Calculated properties

crystal  symmetry  system  method  theoretical minimum direct energy gap [eV]
tetragonal ordered Zr0.5Ti0.5S2  P-4m2  P = 16 GPa  HSE06+D3(BJ)  1.034